Compound, Space group, Case, Functional, Result
MgHgTe2, I-42d, "temperature: 300, mass of: Mg, mass: 200.6", "Boltzmann equation in r2SCAN, with Mg's mass set to 200.6", "Tr(κ_ph)/3 at T = 300 K from the phonon Boltzmann equation at the r2SCAN level, with one atomic species assigned a different mass 1.15 W m⁻¹ K⁻¹; largest eigenvalue of κ_lat (r2SCAN, phonon BTE, T = 300 K, one element's mass altered) 1.18 W m⁻¹ K⁻¹; lattice thermal conductivity along the least conductive direction at 300 K (BTE, r2SCAN, one element's atomic mass modified) 1.13 W m⁻¹ K⁻¹; lattice thermal conductivity anisotropy κ_max/κ_min at 300 K with one element's mass changed (BTE, r2SCAN) 1.04; isotopically pure average lattice thermal conductivity at 300 K (r2SCAN, BTE, one element's mass changed) 1.15 W m⁻¹ K⁻¹; average frequency-normalised phonon broadening at 300 K from Boltzmann transport in r2SCAN with a modified mass for one element 3.62 %"
HfRhSn, #190, -, r2SCAN, "plasma frequency anisotropy ω_p,mid/ω_p,max along the principal axes 0.36; flat-surface absorptance averaged over the solar spectrum 48 %; daylight transmittance at a film thickness of 200 nm 0.00 %; −ε_1/ε_2 at 555 nm 0.00; R at 555 nm 51 %; polarization contrast in reflectance at 555 nm 4 points"
HfZr2Co9, R-3m, (10-11) surface, r2SCAN, surface formation energy 2.28 J/m^2
Sc2TiO5, Cmc21, "temperature: 300, mass of: Sc, mass: 138.9", "Boltzmann equation in r2SCAN, with Sc's mass set to 138.9", "relative coherence contribution to the lattice thermal conductivity at 300 K (BTE, r2SCAN, one element's mass changed) 5.69 %; relative weight of four-phonon processes in the scattering of heat-conducting phonons at 300 K after changing the mass of one atomic species (r2SCAN Boltzmann transport) 6.1 %; phonon MFP at 50% κ_L accumulation at 300 K from the r2SCAN BTE with the atomic mass of one element modified 51.1 nm; a-axis lattice thermal conductivity κ_lat at 300 K with mass substitution on one element (r2SCAN, phonon BTE) 8.72 W m⁻¹ K⁻¹; r2SCAN lattice thermal conductivity κ_lat in the b direction at 300 K from the Boltzmann transport equation with one element's mass altered 5.81 W m⁻¹ K⁻¹; phonon thermal conductivity in the c direction at 300 K from the BTE with r2SCAN force constants and one element assigned a different mass 8.24 W m⁻¹ K⁻¹"
Cu2Nb4O11, Cc, -, "r2SCAN with the gap of HSE06, with independent particles", k_film(633 nm) 0.00; index of refraction of the film at 633 nm 2.64
wurtzite-stannite Cu2CdSiSe4, -, -, r2SCAN, heat of formation -0.48 eV atom⁻¹
MgSnP2, I-42d, -, HSE06, calculated E_g (direct) 2.15 eV
HgCd4S5, #160, temperature: 300, Boltzmann equation in the hybrid HSE06, "orientationally averaged κ_ph at T = 300 K from the BTE with HSE06 force constants 4.26 W m⁻¹ K⁻¹; smallest principal value of the HSE06 BTE lattice thermal conductivity tensor at 300 K 2.59 W m⁻¹ K⁻¹; max/min LTC anisotropy at 300 K (DFT-HSE06 + BTE) 1.97; phonon ⟨Γ/ω⟩ at 300 K (HSE06, BTE) 1.75 %; off-diagonal fraction κ_OD/κ_L at 300 K from phonon Boltzmann transport at the HSE06 level 2.80 %"
Zr3WN6, #45, "wavelength: 430, thickness: 500, diameter: 20, bias: 1.2, gap: HSE06, bands: semilocal", "HSE06, with r2SCAN's spin-orbit correction", calculated photodiode band gap 2.39 eV
Cu2MgIn2S5, C2221, (401) surface, r2SCAN, surface formation energy 0.58 J/m^2
Zr3Ti2Ga3, P63/mcm, -, r2SCAN, mass per unit volume 6.43 g/cm3; E_hull (compound itself excluded from the hull) -8 meV/atom; E_coh 4.96 eV atom⁻¹; N(E_F) 0.62 per eV per atom
KNa2Sb, #225, -, HSE06 with spin-orbit coupling, "E_g,dir − E_g (HSE06+SOC) 0.00 eV; HSE06 band gap reduction due to spin-orbit coupling 0.19 eV"
Cu4CdZnSn2S8, #111, -, r2SCAN, volume 20.5 Å^3/atom
Y5Co2Au, I4/mcm, -, r2SCAN, volume 23.9 Å^3/atom
BiSc3Te2, #166, -, anisotropic Eliashberg theory in r2SCAN, r2SCAN superconducting critical temperature from the anisotropic Eliashberg equations 0.0 K
Zr2SiSb3, #115, -, "r2SCAN, from the optical spectrum", plasma frequency ω_p of the free electrons 3.41 eV